We ran r²SCAN with HSE06 band edges on Co on Ca's site in rock-salt CaO (Fm-3m) and found that its emission width at 300 K (electron capture at charge +1) is 0.71 eV.
When Hf4AuSiC2 (P-6m2) is calculated with r²SCAN, the field gradient Vzz (C) is 0.10 ×10²¹ V/m².